First-principles data

WB2(0001)/YSF(0001) | r2SCAN+rVV10 (remark: this method failed a lab check: work of separation) | work of interfacial separation: 1.11 J/m2